DFT results

compound; symmetry; case; functional; remark; result
C-type yttrium sesquioxide; -; yttrium-site aluminum complexed with yttrium-site zirconium, charge -1, on the Y site with 6 O at 2.25 to 2.33 Å, atom: O with 1 Al at 1.86 Å, 1 Zr at 2.23 Å and 2 Y at 2.34 to 2.45 Å, 1.9 Å from the defect; HSE06 ΔSCF on r2SCAN geometries; such values missed their lab check; O 1s core-level shift relative to the perfect crystal 0.11 eV
substitutional fluorine impurity (F_O) in low-density (5.24 g cm⁻³) amorphous InGaZnO4; -; at an O site originally bonded to Ga at 1.80 Å, Ga at 1.87 Å, Zn at 1.95 Å; HSE06 hybrid DFT; "a learned potential made the glass; not checked against measurements; one site in one model; may include the glass's own relaxation"; Fermi level, counted upwards from the conduction band minimum, at which the ion takes two electrons and parts into a neutral O vacancy and a distant ion (charge +1) 0.31 eV
gallium monoarsenide (GaAs); F-43m; Cr on Ga's site at the As core of the Lomer edge dislocation, Burgers vector 1/2⟨110⟩, line along ⟨110⟩, glide plane (001), core structure: 5/7 ring, one defect per 16.0 Å of line; HSE06 on r2SCAN geometries; "the same calculation in r2SCAN missed its lab check in Si; may be much too strong, as the cell's other dislocations add to the shear; the crystal between the cell's cores is strongly sheared"; dislocation binding energy of the defect with charge 0, positive if attractive 0.65 eV
gallium mononitride (GaN); -; gallium-site manganese complexed with nitrogen-site sulfur, charge +1, spin 2, about Cs symmetry, nucleus: S with 3 Ga at 2.24 to 2.26 Å and 1 Mn at 2.34 Å, part of the defect, 2.34 Å from the atom with the most spin; r2SCAN on HSE06 geometries; -; "quadrupole coupling constant (QCC) eQV_zz/h for sulfur-33 4.09 MHz; spin-up minus spin-down electron count in the atom's Voronoi cell 0.082 electrons"